Task: estimate the r²SCAN+rVV10 result for the copper (100) surface with a quarter of its top-layer atoms replaced by iridium (remark: the added element's arrangement is assumed).
Answer: work function 5.06 eV